First-principles data

MACE-MPA-0 (machine-learned potential) gives CrAu5 (space group #10) (remark: not the ground state) a heat of formation of 0.04 eV per atom.

LDA gives VRu2Zn (space group #123) (remark: doubtful: it includes the strain energy of another functional's geometry) a heat of formation of -0.19 eV per atom.